compound  system  theory  remark  Bader charge of Si (ground state) [e]  Bader charge of Si (with the core hole, counting its charge) [e]
dried amorphous SiO2, with strained, exposed Si and 1.4 free OH per nm²  surface Si atom (bonded to 3 O, and to F of the adsorbate; 1.5 Å below the adsorbate-free surface's top heavy atom) beside reacted WF6 (split into F5W (on O) and F (on Si)), coverage 0.69 per nm²  r2SCAN on r2SCAN+rVV10 geometries  one small patch, and a learned potential made the glass; the surface is metastable, as it has a lower form; other products may be lower  3.25  3.54
(2×1)-reconstructed Si(100) surface with one Si–OH and one Si–H per dimer, all Si–OH on the same side of the row  surface Si atom (bonded to O and 2 Si, and to O of the adsorbate; 1.4 Å below the adsorbate-free surface's top heavy atom) beside reacted MeCHO (inserted into a surface Si-Si bond), 0.85 nm⁻² coverage  r2SCAN on r2SCAN+rVV10 geometries  other products may be lower  1.61  0.88